{"compound": "α-cristobalite SiO2(101) with 4.9 single silanols per nm²", "system": "band of the O-H stretch of weakly hydrogen-bonded OH bonded to Si (the lower in wavenumber of 2 such; 2 modes per cell) at the reacting site before the step O-H* + MoCl5 → O-MoCl4* + HCl, 1.6 nm² cell", "method": "r²SCAN+rVV10", "remark": "such values missed their lab check in r2SCAN+rVV10; rough for a hydrogen-bonded group", "anharmonic wavenumber ν̃_anh (Morse approximation) [1/cm]": 3499}